IrPt₂Al₄ intermetallic (No. 8) by DFT (PBE) -> ΔHf -0.66 eV per atom
PtAgCu₂ intermetallic (No. 25) by DFT (PBEsol) (remark: without LO-TO splitting) -> highest Γ-point phonon frequency 220 1/cm